Simulation summary

## ordered Ba0.5Sr0.5Zr0.5Ti0.5O3 (Pmmm)
rigid-ion Morse (force field) results
remark: doubtful: the cell and its end members may not have kept one structure
mixing enthalpy with respect to P4/mmm Ba2ZrTiO6 and P4/mmm Sr2ZrTiO6: 1.152 meV per atom